Simulation summary

According to r²SCAN, a neutral Te interstitial (Te_i) in triclinic Re2SeTe3 [P-1, triclinic] (calculated in a cell of 36 atoms) has a theoretical widest gap near the Fermi level of 0.336 eV and a theoretical gap between filled and empty levels of 0.336 eV.

At the LC-ωPBE level, a Ru substitutional on vanadium (Ru_V) in orthorhombic VTaO5 [Pnma, orthorhombic] (1 out of 4) (remark: doubtful) shows a theoretical widest gap near the Fermi level of 7.157 eV.